Task: estimate the r²SCAN result for an O atom (bonded to 2 In, 1 Ga and 1 Zn; 3.55 Å from the defect) at interstitial H (charge +1; as a hydroxyl; nearest metals Ga at 2.5 Å, Zn at 2.6 Å, Zn at 2.7 Å, In at 2.7 Å and Zn at 3.1 Å) in a-InGaZnO$_{4}$ (remark: not checked against measurements; a learned potential made the glass; without the cell's charged background, about 0.2 eV higher per unit of positive charge; with the core hole its sign may differ).
Answer: initial-state O 1s binding-energy shift (relative to its element's mean in the defect-free film) -0.45 eV and initial-state O 1s binding-energy shift (relative to the same atom without the defect) 0.04 eV